Crystal; Method; Remark; Molar reaction enthalpy at 298 K [kJ mol⁻¹]
the gas-phase reaction BH2OCH(CH2N(CH3)2)(CH3) → CH3N(CH3)CH2CHCH2 + BH2OH; r2SCAN+rVV10//PBE0-D3(BJ); not checked against measurements; 123.4